Computed values

1. CaIrSi3 [I4mm, no. 107], geometry optimized at the r²SCAN level: r²SCAN product ρλ of resistivity and mean free path (constant mean free path, along a) 17.3 ×10⁻¹⁶ Ω m², product ρλ of resistivity and mean free path (constant mean free path, along c) 13.1 ×10⁻¹⁶ Ω m², product ρλ of resistivity and mean free path (constant mean free path, from the conductivity's mean over directions) 15.6 ×10⁻¹⁶ Ω m²
2. H⁺ fragment ion production via e⁻ + C2H5 → C2H4 + H⁺ + 2e⁻ in the gas phase, parent molecule: ethyl radical: ωB97M-V//ωB97X-D3(BJ) (remark: not checked against measurements) thermochemical threshold energy at 0 K 14.99 eV
3. Si–H bond-breaking reaction of Si(SiH3)(SnH3)(OH)–H, a cluster model for SiGeSn, with OH⁻(aq), explicit solvation by 3 further H2O, 1 mol dm⁻³ etchant, by an associative mechanism: LC-ωPBE-D3(BJ)/SMD//B3LYP-D4 (remark: this method missed its lab check) Gibbs energy barrier at 25 °C (largest rise from the reactants or any minimum reached first) 59.8 kJ/mol, log10 of the Eyring rate per bond in s⁻¹ (25 °C, 1 mol/L of etchant) 2.3
4. tetragonal (P42/nmc) ZrO2:Fe with Fe at a cation-site fraction of 12.5% and compensating V_O at an O-site fraction of 3.12%, no applied stress, one SQS realization with cell contents Zr28Fe4O62: r2SCAN+rVV10 (remark: this method missed its lab check; the tetragonal cell is distorted, and is tetragonal only on average) energy relative to the polar Pca21 phase -27.9 meV per formula unit
5. layered hexagonal ZnO alloyed with Be (8.33% of the cation sublattice), flat layers imposed, no applied stress, one SQS realization with cell contents Zn44Be4O48: r²SCAN (remark: not checked against measurements) energy relative to the wurtzite phase 146.6 meV per formula unit
6. clean (111) facet of Cu, reaction IiPr → C9H15N2* + H* (by C-H scission; IiPr = 1,3-diisopropylimidazol-2-ylidene), 1.48 nm² supercell: RPBE//r2SCAN+rVV10 (remark: not checked against measurements) reaction energy (from the separated reactants to the adsorbed products, with the surface annealed) 0.80 eV
7. diamond cubic Si [Fd-3m, no. 227], substitutional S impurity (S_{Si}), overall spin moment 1 μB when the defect charge is +1, 0 μB when it is 0: r²SCAN (remark: such energies were too low in their lab check) vertical emission energy if radiative (electron capture at charge +1) 0.18 eV, vertical photoionization energy (electron release from charge 0) 0.21 eV, vertical emission energy if radiative (hole capture at charge 0) 0.56 eV, vertical photoionization energy (hole release from charge +1) 0.60 eV
8. interstitial F in amorphous In-Ga-Zn oxide (In:Ga:Zn = 4:2:3), mean over sites, Fermi level at the conduction band minimum, against ½F2: HISS (remark: a learned potential made the glass; not checked against measurements) formation energy (charge -1) -3.76 eV
9. gaseous Mo(EtCp)2H2, name: bis(ethylcyclopentadienyl)dihydridomolybdenum: B2GP-PLYP-D3(BJ)//ωB97X-D3(BJ) (remark: not checked against measurements; the ion is at best metastable) adiabatic electron affinity -0.72 eV, anion vertical detachment energy 0.51 eV
10. monoclinic HfO2 [P21/c], F on O's site next to interstitial F, charge +1, spin 1/2, on the O site with 3 Hf at a mean 2.08 Å, about C1 symmetry, nucleus: F with 3 Hf at 2.15 to 2.43 Å and 1 F at 2.29 Å, part of the defect, 3.69 Å from the atom with the most spin: HSE (remark: a lower, rearranged state exists) net spin on the atom (in its Voronoi cell) 0.000 electrons
11. B2 AgMg: LAK (remark: not checked against measurements) ballistic conductance per area (across the (001) plane) 0.794 ×10¹⁵ S/m², ballistic conductance per area (across the (110) plane) 0.798 ×10¹⁵ S/m², ballistic conductance per area (across the (111) plane) 0.850 ×10¹⁵ S/m², ballistic conductance per area (mean over all planes) 0.813 ×10¹⁵ S/m²
12. uncovered (0001) face of ruthenium, Mo atom (in F5Mo; bonded to 5 F, and to Ru of the surface) of the adsorbed product of the step MoF6 → MoF5* + F*, coverage = 0.99/nm2: RPBE ΔSCF on r2SCAN+rVV10 geometries (remark: its lab check passed, but had no case like this; its calibration, in a metal, may not carry over; the product may have lower forms; less sure for a transition metal in a compound) core-level Mo 3d5/2 binding energy (from the Fermi level, calibrated to one measured line) 229.87 eV
13. neutral Si–O bond hydrolysis in Si(OH)3–OSiH3 (SiO2 cluster model) in water, 6 additional explicit water molecules, pure water, associative pathway, not the lowest one found: ωB97M-V/C-PCM//B3LYP-D4 (remark: this method missed its lab check) Gibbs energy barrier at 25 °C (largest rise from the reactants or any minimum reached first) 82.5 kJ/mol
14. RuSi(110) (CsCl type, Ru/Si-terminated): cyclo[C(CH2CH3)(SiH3)CHCHCHCH]* → cyclo[C(CH2CH3)(SiH2)CHCHCHCH]* + H*: harmonic transition-state theory on RPBE//rev-vdW-DF2 (remark: it probably has a faster way to split) log10 of the forward rate constant in s⁻¹ (200 °C) 10.6, log10 of the forward rate constant in s⁻¹ (300 °C) 11.1, log10 of the forward rate constant in s⁻¹ (400 °C) 11.4, log10 of the backward rate constant in s⁻¹ (300 °C, per site at unit coverages) 10.4, log10 of the reaction probability per collision from the gas (300 °C) -3.6
15. amorphous InGaZnO4 with a low mass density of 5.53 g cm⁻³, O atom (bonded to 3 Ga; 3.60 Å from the defect) at an O vacancy (charge +2; the missing O was bonded to 3 In and 1 Ga; nearest metals Ga at 2.1 Å, In at 2.3 Å, In at 2.6 Å, In at 2.6 Å and Ga at 3.3 Å): r²SCAN (remark: such values missed their lab check; a learned potential made the glass; includes a lasting rearrangement of the glass) quadrupole coupling C_Q of ¹⁷O 4.51 MHz, field-gradient asymmetry η 0.66
16. YF3(010) slab, ligand transfer F* + BCl3 → Cl* + BFCl2, which hands Cl to a top Y atom (originally bonded to 8 F), 1.66 nm² surface cell: rev-vdW-DF2//r2SCAN+rVV10 (remark: r2SCAN+rVV10 missed its lab check on barriers; a lower path may exist; the saddle may be that of another motion) activation barrier (from the adsorbed state) 0.24 eV, transition-state energy (relative to the separated reactants) -0.46 eV, reverse barrier (from the adsorbed products) 0.14 eV, overall barrier (largest rise from any state to a later one, desorption included) 0.31 eV